Calculated properties

Ta₄Sr₃O₁₂(100) surface (Im3̄) by DFT-r2SCAN => surface energy 1.25 J m-2
TlCuTe (P21/m), (100) surface by r2SCAN+rVV10 => surface energy 0.32 J m-2
platinum dibismuthide (PtBi₂) (P31m), (0001) face by r2SCAN+rVV10 => surface energy 0.37 J m-2
PtICl(0001) surface (R3̄m) by r2SCAN+rVV10 => surface energy 0.17 J m-2
Zn₄Se₃S(100) surface (P4̄3m) by DFT-r2SCAN => surface energy 0.63 J m-2
Ti₂HfO₆(010) surface (Pbcn) by r2SCAN+rVV10 => surface energy 1.43 J m-2
cubic perovskite NbBaO₃(210) surface by r2SCAN+rVV10 => surface energy 1.71 J m-2
GeW₂O₈(111) surface (P2/c) by DFT-r2SCAN => surface energy 0.46 J m-2
Sn₁₆InBe₁₅P₃₂(112) surface (P4̄) by DFT-r2SCAN => surface energy 0.94 J m-2
Sr2SnSe4 (Ama2), (001) surface by r2SCAN+rVV10 => surface energy 0.56 J m-2
Ta₂AlO₆(100) surface (P4₂/mnm) by DFT-r2SCAN => surface energy 1.23 J m-2
Ga₂Sc₅Sb(100) surface (Cmcm) by r2SCAN+rVV10 => surface energy 1.44 J m-2
Pt₅CuS₈(111) surface (F4̄3m), a different cut by DFT-r2SCAN => surface energy 0.65 J m-2
Pt₇Ca₈GeF₄₈(011̄2) surface (R3̄) by DFT-r2SCAN => surface energy 0.38 J m-2
BaAs₂P(001) surface (C2/m) by DFT-r2SCAN => surface energy 0.36 J m-2
AlInO₃(101̄2) surface (P6₃/mmc) by r2SCAN+rVV10 => surface energy 1.69 J m-2
NiCd4In7Sn4As16 (I-4), (001) surface by r2SCAN+rVV10 => surface energy 0.80 J m-2
In₃CuSb₂Te₂(201) surface (Cm) by r2SCAN+rVV10 => surface energy 0.51 J m-2
Ta3Ni2 (I4/mmm), (105) surface, no spin by DFT-r2SCAN => surface energy 2.65 J m-2
CsK(ClO4)2 (P21/m), (100) surface by DFT-r2SCAN (remark: perhaps lowered by a distortion) => surface energy 0.14 J m-2
Be₅Te₃Se₂(223̄) surface (C2) by r2SCAN+rVV10 => surface energy 0.61 J m-2
SnCdCu₂Te₂Se₂(111̄) surface (C2) by r2SCAN+rVV10 (remark: may be polar) => surface energy 0.52 J m-2
La₄As₃(211) surface (I4̄3d) by DFT-PBEsol => surface energy 0.99 J m-2
Al₃GaEr₂(112̄6) surface (R3̄m) by DFT-r2SCAN => surface energy 1.47 J m-2